* α-cristobalite SiO2(101) with 4.9 single silanols per nm², reaction O-BEt2* + NH3 → O-BEt(NH2)* + C2H6 (co-reactant's ligand exchange; following O-H* + BEt3 → O-BEt2* + C2H6; the grafted B is bonded to one O of the surface), 1.63 nm² cell: rev-vdW-DF2//r2SCAN+rVV10 (remark: r2SCAN+rVV10 missed its lab check on barriers) activation barrier (from the adsorbed state) 1.41 eV, transition-state energy (relative to the separated reactants) 0.54 eV, reverse barrier (from the adsorbed products) 1.68 eV
* (100)-oriented Si0.5Ge0.5 with a 2×1 surface whose dimer atoms each carry one H, etch step (*Ge)(*Si)(*SiH)GeH + H2O(g) → (*Ge)(*SiH)GeH(OH) + *SiH (H2O breaking the Ge-Si back bond), Ge bound before reaction to one H (1.54 Å), two Si (2.40 and 2.46 Å) and another Ge (2.44 Å), of which the 2.40 Å bond breaks, 1.22 nm² in-plane cell: HSE06-D3(BJ)//r2SCAN+rVV10 with a ωB97M-V cluster correction (remark: r2SCAN+rVV10 missed its lab check on barriers; one random arrangement of the alloy) activation barrier (from the adsorbed state) 2.02 eV, transition-state energy (relative to the separated reactants) 1.77 eV, reverse barrier 1.14 eV, overall barrier (largest rise from any state to a later one) 2.02 eV